{"compound": "Sc2Cu4Ni2Ge", "space_group": "C2/m", "method": "LDA", "remark": "doubtful: it includes the strain energy of another functional's geometry", "excess enthalpy over a mechanical mixture of C2/m Sc2Ni6Ge and C2/m Sc2Cu6Ge [meV atom⁻¹]": -18.22}